We ran r²SCAN ΔSCF on r²SCAN+rVV10 geometries on a C atom (in C2H6AlO3; bonded to 2 H, O and Al) of the adsorbed product of the step O-AlMe2* + O3 → O-AlMe(CH2-OOOH)* (earlier: AlMe3 monomer binds at O-H and loses Me as CH4) on α-cristobalite SiO2(101) with 4.9 single silanols per nm² (coverage 0.61 per nm²) (remark: not checked against measurements; the product may have lower forms) and found that its ΔBE(C 1s) vs. C bonded to 3 H and Al in AlMe3(g) is 1.24 eV, its C 1s core-level shift in the initial-state approximation, referenced to C bonded to 3 H and Al in gaseous Al(CH3)3 is 2.04 eV and its final-state (screening) part of the C 1s shift (relative to C bonded to 3 H and Al in gaseous AlMe3) is -0.80 eV.
When a C atom (bonded to 3 H and N; one of 6 alike) of intact adsorbed ZrCp(NMe2)3 on pristine CoSi2(111) terminated by a complete Si–Co–Si triple layer (at a coverage of 0.91/nm²) is calculated with PBEsol ΔSCF on r²SCAN+rVV10 geometries (remark: not checked against measurements), the C 1s core-electron binding energy shift ΔCEBE relative to C with 3 H and N as bonded neighbours in ZrCp(NMe2)3 vapour, after adding the work function of the surface without the adsorbate is -0.22 eV.
When a C atom (bonded to O and Ru, and to 3 Ru of the surface; one of 3 alike) of intact adsorbed tricarbonyl(1,3-cyclohexadiene)ruthenium on O(2×2)/Ru(0001) surface with hcp-site O at 1/4 ML coverage (at a coverage of 0.99/nm²) is calculated with RPBE ΔSCF on r²SCAN+rVV10 geometries (remark: not checked against measurements), the core-level C 1s binding-energy shift (relative to C bonded to O and Ru in gaseous Ru(chd)(CO)3, after adding the adsorbate-free surface's work function) is -2.23 eV.
We ran HSE06 ΔSCF on r²SCAN+rVV10 geometries on a C atom (in C4H11NSi; bonded to 3 H and C; one of 2 alike) of the adsorbed product of the step N-SiH2(NEt2)* + H → N-SiH2(NEtCHMe)* + H2 (earlier: SiH2(NEt2)2 binds at N-H and loses NEt2 as HNEt2) on NH2- and NH-covered beta-phase Si3N4(0001) (6.0 and 6.0 per nm², respectively) (at a coverage of 0.67/nm²) (remark: not checked against measurements; the product may have lower forms) and found that its core-level C 1s binding-energy shift (relative to C bonded to 3 H and C in gaseous SiH2(NEt2)2) is -0.86 eV.
We ran PBEsol ΔSCF on r²SCAN+rVV10 geometries on a C atom (in C6H17N2OZr; bonded to 3 H and C; one of 2 alike) of the adsorbed product of the step O-Zr(NEtMe)3* + H2O → O-Zr(NEtMe)2(OH)* + HNEtMe (earlier: Zr(NEtMe)4 binds at O-H and loses NEtMe as HNEtMe) on amorphous InGaZnO4 with a surface OH density of 6.9 nm⁻² (at a coverage of 0.86/nm²) (remark: not checked against measurements; one small patch, and a learned potential made the glass; the surface is metastable, as it has a lower form; the product may have lower forms) and found that its core-level C 1s binding-energy shift (relative to C bonded to 3 H and C in gaseous Zr(NEtMe)4) is -0.49 eV.
When a C atom (bonded to 3 H and C; 2.9 Å above the adsorbate-free surface's top heavy atom) of intact adsorbed AlEt3 on clean α-Al2O3(0001) surface (at a coverage of 0.73/nm²) is calculated with r²SCAN ΔSCF on r²SCAN+rVV10 geometries (remark: not checked against measurements; at best metastable, as a reacted form is lower), the C 1s core-level shift with respect to C bound to 3 H and one C in gas-phase triethylaluminum is -0.64 eV, the initial-state part of the C 1s shift (relative to C bonded to 3 H and C in gaseous AlEt3) is 0.32 eV and the final-state (screening) part of the C 1s shift (relative to C bonded to 3 H and C in gaseous AlEt3) is -0.96 eV.
When a C atom (in C5H9O2; bonded to 4 C) of reacted tBuCOOH (split into C5H9O2 (on Hf) and H (on O)) on amorphous HfO2 with a surface OH density of 6.7 nm⁻² (at a coverage of 0.84/nm²) is calculated with HSE06 ΔSCF on r²SCAN+rVV10 geometries (remark: not checked against measurements; one small patch, and a learned potential made the glass; other products may be lower), the core-level C 1s binding-energy shift (relative to C bonded to 4 C in gaseous tBuCOOH) is -1.02 eV.
We ran r²SCAN ΔSCF on r²SCAN+rVV10 geometries on a C atom (in C6H15O3Si; bonded to H, O and C, and to Si of the surface) of reacted Si(OEt)4 (split into C6H15O3Si (on Si) and C2H5O (on Si)) on p(2×2) asymmetric-dimer reconstruction of clean Si(100) (at a coverage of 0.85/nm²) (remark: not checked against measurements; other products may be lower) and found that its core-level C 1s binding-energy shift (relative to C bonded to 2 H, O and C in gaseous Si(OEt)4) is -0.78 eV, its initial-state part of the C 1s shift (relative to C bonded to 2 H, O and C in gaseous Si(OEt)4) is 1.64 eV and its final-state (screening) part of the C 1s shift (relative to C bonded to 2 H, O and C in gaseous Si(OEt)4) is -2.42 eV.
We ran RPBE ΔSCF on r²SCAN+rVV10 geometries on a C atom (in C8H10O2Ru; bonded to O and Ru, and to Rh of the surface; one of 2 alike) of the adsorbed product of the step Ru(dmbd)(CO)3 → Ru(dmbd)(CO)2* + CO* (dmbd = 2,3-dimethylbutadiene) on clean (111) surface of rhodium (at a coverage of 1.01/nm²) (remark: not checked against measurements; the product may have lower forms) and found that its chemical shift ΔEb of the C 1s photoelectron line, aligned to vacuum by adding the pre-adsorption work function and referred to C attached to O and Ru in gas-phase Ru(dmbd)(CO)3 is -2.28 eV.
We ran r²SCAN ΔSCF on r²SCAN+rVV10 geometries on a C atom (bonded to 3 H and C) of intact adsorbed MeCHO on Mo(110)-(2×1)-O (θ = 1/2, 3-fold hollow sites) (at a coverage of 0.89/nm²) (remark: not checked against measurements) and found that its core-level C 1s binding-energy shift (relative to C bonded to 3 H and C in gaseous MeCHO, after adding the adsorbate-free surface's work function) is -2.20 eV, its initial-state part of the C 1s shift (relative to C bonded to 3 H and C in gaseous MeCHO, after adding the adsorbate-free surface's work function) is 0.15 eV and its final-state (screening) part of the C 1s shift (relative to C bonded to 3 H and C in gaseous MeCHO, after adding the adsorbate-free surface's work function) is -2.35 eV.
When a C atom (bonded to H, N and C, and to 2 W of the surface) of intact adsorbed pyridine on clean (110) surface of tungsten (at a coverage of 0.88/nm²) is calculated with PBEsol ΔSCF on r²SCAN+rVV10 geometries (remark: not checked against measurements), the core-level C 1s binding-energy shift (relative to C bonded to H, N and C in gaseous pyridine, after adding the adsorbate-free surface's work function) is -1.13 eV.
When C on O's site next to interstitial H in β-Ga2O3 in C2/m (charge +3, on the O site with 3 Ga at 1.84 to 1.94 Å, atom: C with 1 H at 1.09 Å, 2 O at 1.46 Å and 1 Ga at 2.00 Å, part of the defect) is calculated with r²SCAN ΔSCF (remark: such values missed their lab check; less sure, as charge may have moved towards the hole), the C 1s BE shift referenced to the C_i defect with charge +4 is -4.24 eV and the C 1s XPS shift due to final-state effects (referenced to interstitial carbon in the +4 charge state) is -0.34 eV.
We ran PBEsol ΔSCF on r²SCAN+rVV10 geometries on a C atom (in C6H18N3Sn; bonded to 3 H and N; one of 6 alike) of reacted Sn(NMe2)4 (split into C6H18N3Sn (on Ge) and C2H6N (on Si)) on Si0.5Ge0.5(100)-(2×1), with one H on each dimer atom (coverage 0.82 per nm²) (remark: not checked against measurements; one random arrangement of the alloy; other products may be lower) and found that its C 1s BE shift vs. C bonded to 3 H and N in Sn(NMe2)4(g) is -1.15 eV.
When a C atom (bonded to H, C and N, and to O of the surface) of intact adsorbed pyrrole on Ir(111), with a quarter layer of O in fcc hollows (2×2) (coverage 0.98 per nm²) is calculated with PBEsol ΔSCF on r²SCAN+rVV10 geometries (remark: not checked against measurements; a bond of the surface opens), the core-level C 1s binding-energy shift (relative to C bonded to H, N and C in gaseous pyrrole, after adding the adsorbate-free surface's work function) is 1.32 eV.
We ran RPBE ΔSCF on r²SCAN+rVV10 geometries on a C atom (bonded to H and 2 C, and to Co of the surface; C-C 1.42 to 1.44 Å, C-surface Co 2.04 Å; one of 3 alike) of intact adsorbed aniline on clean (0001) surface of cobalt (at a coverage of 1.19/nm²) (remark: not checked against measurements) and found that its C 1s core-level shift relative to C bonded to H and 2 C in gas-phase aniline (heavy-atom neighbors at 1.39 and 1.40 Å), with the work function of the adsorbate-free surface added is -0.50 eV.
When a C atom (bonded to 3 H and C) of intact adsorbed acetic acid on bare NiAl(110) (coverage 1.08 per nm²) is calculated with RPBE ΔSCF on r²SCAN+rVV10 geometries (remark: not checked against measurements; at best metastable, as a reacted form is lower; the hole is probably overscreened in this small cell; a charge-transfer final state, so the main line may lie higher), the C 1s core-level shift (CLS) referenced to C with 3 H and one C as neighbors in the free AcOH molecule, with the surface's pre-adsorption work function added is -0.52 eV.
We ran PBEsol ΔSCF on r²SCAN geometries on substitutional Se in cubic diamond (carbon) (charge 0, atom: C with 3 C at 1.47 to 1.55 Å and 1 Se at 1.83 Å, 1.8 Å from the defect) (remark: such values missed their lab check) and found that its C 1s core-level shift (CLS) referenced to the ideal bulk crystal is -1.55 eV.
When a C atom (bonded to H, O and 2 C) of intact adsorbed iPrOH on anatase TiO2(001) hydroxylated to 4.7 terminal OH groups/nm² (at a coverage of 0.78/nm²) is calculated with HSE06 ΔSCF on r²SCAN+rVV10 geometries (remark: not checked against measurements; the real surface's full reconstruction is left out), the core-level C 1s binding-energy shift (relative to C bonded to H, O and 2 C in gaseous iPrOH) is -0.08 eV.
We ran RPBE ΔSCF on r²SCAN+rVV10 geometries on a C atom (bonded to O and Ru, and to Cu of the surface; one of 2 alike) of intact adsorbed tricarbonyl(1,3-cyclohexadiene)ruthenium on clean (111) surface of copper (at a coverage of 1.14/nm²) (remark: not checked against measurements; at best metastable, as a reacted form is lower) and found that its core-level C 1s binding-energy shift (relative to C bonded to O and Ru in gaseous Ru(chd)(CO)3, after adding the adsorbate-free surface's work function) is -2.26 eV.
When a N–H defect pair (N_{C}–H_{i}) in 4H-carborundum in P63mc (4H polytype, charge 0, on the C site with 4 Si at 1.89 Å, atom: C with 4 Si at 1.89 to 1.90 Å, 3.1 Å from the defect) is calculated with PBEsol ΔSCF on r²SCAN geometries (remark: such values missed their lab check), the C 1s XPS chemical shift vs. the equivalent site in the defect-free crystal is 0.16 eV and the C 1s XPS chemical shift vs. the mean of all carbon sites in the defect-free crystal is 0.14 eV.
When a C atom (bonded to 2 N, and to Ti of the surface) of intact adsorbed 1,3-dimethylimidazol-2-ylidene on bare TiN(100) (coverage 0.86 per nm²) is calculated with RPBE ΔSCF on r²SCAN+rVV10 geometries (remark: not checked against measurements; the hole is probably overscreened in this small cell), the core-level C 1s binding-energy shift (relative to C bonded to 2 N in gaseous IMe, after adding the adsorbate-free surface's work function) is -1.65 eV.